We ran r²SCAN+rVV10 on Rh2Se3 (space group R-3, no. 148) and found that its shear elastic modulus is 41 GPa and its Young's modulus (Y) is 105 GPa.
When AlGaN2 (space group I-42d, no. 122) is calculated with r²SCAN+rVV10, the shear elastic modulus is 121 GPa and the Young's modulus (Y) is 304 GPa.
We ran r2SCAN meta-GGA on Ge4Hf10SbSi8Te (space group Pmm2, no. 25) and found that its shear elastic modulus is 84 GPa and its Young's modulus (Y) is 207 GPa.
When Be2SeTe (space group Pmc21, no. 26) is calculated with r²SCAN+rVV10, the shear elastic modulus is 48 GPa and the Young's modulus (Y) is 118 GPa.